| compound | space group | case | method | remark | result |
|---|---|---|---|---|---|
| Ti2PtNiSi2 | R3m | -1.2% uniaxial strain parallel to [11-20] | SCAN+rVV10 | - | cell volume per atom 15.2 Å^3/atom |
| CdMn3Se2Te2 | R3m | under 2 GPa | r2SCAN | not the ground state | net magnetization 1.87 μB per atom |